Computed values

## orthorhombic ordered Ca4NPTe0.5Se0.5 (Amm2)
HSE06 results
remark: doubtful: it includes the strain energy of another functional's geometry
energy of mixing from Ca4NPTe and Ca4NPSe in the Cmcm structure: 2.676 meV/atom